DFT results

RPBE//r2SCAN+rVV10 predicts that initially bare monoclinic HfO2(-111), after replacing 3.1 O per nm² by 2 Br each (1.31 nm² cell) has a vacuum level shift relative to the unmodified surface, referenced to the electrostatic potential deep in the slab of 1.12 eV.
r2SCAN+rVV10 predicts that hydroxylated α-Al2O3(0001), with 15.3 bridging OH per nm², after adsorbing 5.8 HF per nm² (1.37 nm² cell) (remark: a rebuilt layer, which a real surface needn't reach) has a vacuum level shift relative to the unmodified surface, referenced to the electrostatic potential deep in the slab of 1.42 eV.
r2SCAN+rVV10 predicts that NH2/NH-terminated a-Si3N4 with 0.9 HF/nm² adsorbed (rearranged structure) (surface unit cell of 1.16 nm²) (remark: a rebuilt layer, which a real surface needn't reach; one patch of a glass that a learned potential made) has a vacuum level shift relative to the unmodified surface, referenced to the electrostatic potential deep in the slab of -0.18 eV.
HSE06//r2SCAN+rVV10 gives F-exchanged Si(100)-(2×1):H (one H per dimer atom) with 0.8 H per nm² converted to F (surface unit cell of 1.18 nm²) (remark: r2SCAN+rVV10 missed its lab check on level shifts) a vacuum level shift relative to the unmodified surface, referenced to the electrostatic potential deep in the slab of 0.21 eV.
HSE06//r2SCAN+rVV10 predicts that SiO2(0001) (α-quartz, 9.7 geminal silanols per nm² as prepared) after adsorption of HF to a coverage of 2.8 per nm² (surface unit cell of 1.44 nm²) has a vacuum level shift relative to the unmodified surface, referenced to the electrostatic potential deep in the slab of -0.03 eV.
RPBE//r2SCAN+rVV10 predicts that the initially bare AlN(10-10) surface at HF coverage of 4.3 nm⁻² (surface unit cell of 0.93 nm²) has a vacuum level shift relative to the unmodified surface, referenced to the electrostatic potential deep in the slab of 1.55 eV.
r2SCAN+rVV10 gives fluorinated bixbyite In2O3 (111) surface, 3.4 bridging fluorine atoms per nm², after replacing 3.4 O per nm² by 2 F each (surface unit cell of 1.78 nm²) (remark: a rebuilt layer, which a real surface needn't reach) a vacuum level shift relative to the unmodified surface, referenced to the electrostatic potential deep in the slab of 0.30 eV.